Task: estimate the r2SCAN and r2SCAN+rVV10 result for triclinic ZnInAlTe2Se2 [P1].
Answer: static ε_r 10.2

Task: estimate the hybrid DFT (HSE06) result for DyPdSb [P63mc].
Answer: intrinsic electrical conductivity divided by the relaxation time at 300 K 21 ×10¹⁸ per Ω m s, intrinsic electrical conductivity divided by the relaxation time at 600 K 24 ×10¹⁸ per Ω m s and intrinsic electrical conductivity divided by the relaxation time at 900 K 29 ×10¹⁸ per Ω m s

Task: estimate the r2SCAN and HSE06 result for monoclinic strontium copper ruthenium oxide (Sr6CuRu2O12) [C2/m].
Answer: static ε_r 18.1

Task: estimate the r2SCAN+rVV10 result for trigonal barium silver zinc phosphide (Ba3Ag2Zn2P4) [P-3m1].
Answer: Ba-projected ⟨ω_ph⟩ 91 1/cm, Ag-projected ⟨ω_ph⟩ 106 1/cm, Zn-projected ⟨ω_ph⟩ 112 1/cm and P-projected ⟨ω_ph⟩ 224 1/cm

Task: estimate the DFT (r2SCAN) result for orthorhombic Hf(CN2)2 [Pbcn] (300 K).
Answer: 50% thermal conductivity accumulation frequency at 100 nm grain size 52 1/cm and 90% thermal conductivity accumulation frequency at 100 nm grain size 201 1/cm

Task: estimate the r2SCAN with spin–orbit coupling result for triclinic MgGaAlTe3Se [P1].
Answer: Seebeck coefficient α (undoped, direction of maximum σ, T = 900 K) -230 μV/K, Seebeck coefficient α without doping (second most conductive axis, T = 900 K) -421 μV/K and thermopower S at 900 K (undoped, direction of third-highest electrical conductivity) -814 μV/K

Q: What does DFT (r2SCAN) give for Hf2TlC MAX phase (remark: without LO-TO splitting)?
A: The highest Γ-point phonon frequency is 597 1/cm.

Q: What does DFT (r2SCAN) give for rhombohedral NaBa3SbO6 [R-3c]?
A: The ΔE_f is -2.52 eV/atom.